According to HSE06, Ta₃Ru₄Cu (Pmmm, No. 47) has an average DOS within approximately ±0.2 eV of the Fermi level of 0.098 states/eV per atom.
At the LDA level, ordered Sn₀.₅Ge₀.₅S₀.₅Se₀.₅ (R3m, No. 160) (remark: doubtful: the k-points may have missed a band edge, or a crossing of bands) shows a calculated lowest direct band-gap energy E_dir of 0.371 eV.
At the PBEsol level, Mn₂RhB₂ (Cmmm, No. 65) (remark: without LO-TO splitting) shows a top zone-centre optical mode of 784 cm-1.
At the PET-OMat-S (machine-learned potential) level, LaSc₂In₂N₅ (Imm2, No. 44) shows a formation enthalpy of -0.88 eV/atom.
At the N12 level, Co₃Pt₃Ni₂ (Fmmm, No. 69) shows a magnetic moment of 0.97 μ_B/atom.
According to r2SCAN+rVV10, PbAl₂ZrO₆ (P-3m1, No. 164) has a direction-averaged hole mass m_h (harmonic mean) of 1.491 m0.
According to HSE03, HfZr₂ (P6/mmm, No. 191) has a wavenumber of the lowest-lying optical phonon at the Brillouin zone centre (negative if imaginary) of 104.4 cm-1.
At the PBEsol level, ZnGeO₃ (Amm2, No. 38) (+2% uniaxial strain parallel to [010]) shows a strain energy of 3.312 meV per atom and an axial stress under uniaxial loading (tensile positive) of 3.959 GPa.